Q: What does r2SCANh give for Ag15CuGa8B8O32 [C2]?
A: The magnetic moment is 0.0 μB per atom.

Task: estimate the r2SCAN result for Na4Hf2Si3O12 [R-3c].
Answer: magnetic moment 0.0 μB per atom